F_O in a stack of (010)-oriented m-HfO2 between (001)-oriented TiN electrodes with an O excess of 7.5 nm⁻², in m-HfO2, 4.5 Å from the outermost atomic plane of the electrode at interface 1, coordinated by 3 Hf, 9.4×10¹³ cm⁻²; HSE06 hybrid DFT (remark: one site in one model); number of Bader electrons that the electrode gains from the defect 0.38; length of the F atom's shortest bond, to Hf 2.190 Å; Bader charge of the F atom -0.82 e
Ti on Hf's site in a stack of monoclinic HfO2(010) between Mo(110) electrodes with 5.6 more O per nm², 10.5 Å from the electrode's outer plane at interface 2, in the monoclinic HfO2, at a site bonded to 7 O, 9.4×10¹³ per cm²; r2SCAN meta-GGA (remark: one site in one model; a level is partly filled, so the charge isn't a whole one); number of Bader electrons that the electrode gains from the defect -0.15; Bader charge of the Ti atom 2.24 e